Computed values

PBE+D3(BJ) predicts that rhombohedral Al2Ga2NAs3 [No. 160] has a N(E) within ~0.2 eV of E_F of 0.078 states/eV per atom. DFT (PBE) predicts that ZnGeAs2 [R3m] has a N(E) within ~0.2 eV of E_F of 0.170 states/eV per atom, an average Fermi velocity of 4.474 10⁵ m/s and an energy difference ΔE with respect to the I-42d phase of 57.34 meV/atom. optB88-vdW predicts that hcp rhenium (P = 10 GPa) has a N(E) within ~0.2 eV of E_F of 0.854 states/eV per atom and an average Fermi velocity of 5.704 10⁵ m/s. DFT (PBE) predicts that trigonal WCrN2 [No. 164] (remark: doubtful) has a N(E) within ~0.2 eV of E_F of 0.650 states/eV per atom and an average Fermi velocity of 4.600 10⁵ m/s. AM05 gives TiSi [Cmmm] (+0.8% biaxial strain in the (010) plane) a N(E) within ~0.2 eV of E_F of 0.522 states/eV per atom, a strain energy of 0.992 meV/atom and a half-trace of the in-plane stress tensor (compression negative) of 1.593 GPa. WC predicts that hexagonal WZrN2 [No. 187] (P = 7.5 GPa) has a N(E) within ~0.2 eV of E_F of 0.246 states/eV per atom. LAK gives trigonal ReMoS2Te2 [No. 156] a N(E) within ~0.2 eV of E_F of 0.407 states/eV per atom. DFT-LDA predicts that rock-salt AlAs [Fm-3m] has a N(E) within ~0.2 eV of E_F of 0.391 states/eV per atom and an average Fermi velocity of 7.496 10⁵ m/s. r²SCAN+rVV10 predicts that trigonal ordered Ge1.5Si0.5C [No. 156] (P = 0.5 GPa) has a N(E) within ~0.2 eV of E_F of 0.261 states/eV per atom. DFT (PBEsol) predicts that tetragonal Cu2NiCo [No. 99] has a N(E) within ~0.2 eV of E_F of 0.711 states/eV per atom, an average Fermi velocity of 3.381 10⁵ m/s, a spin polarization near the Fermi level of -53.59 %, a max. atomic spin moment m_s of 1.596 μ_B, a direction-averaged Drude plasma frequency of 5.860 eV and a ħω_p,ab of 5.982 eV. WC predicts that Co2OS [P-6m2] (at 10 GPa) (remark: doubtful) has a N(E) within ~0.2 eV of E_F of 0.543 states/eV per atom. r2SCAN meta-GGA gives tetragonal Ni3Co3FeMn [No. 115] ((001) in-plane biaxial strain of -3%, no out-of-plane cell relaxation) a N(E) within ~0.2 eV of E_F of 0.617 states/eV per atom, a spin polarization near the Fermi level of -51.32 %, a max. atomic spin moment m_s of 3.495 μ_B, a strain energy of 30.64 meV/atom and a half-trace of the in-plane stress tensor (compression negative) of -15.62 GPa.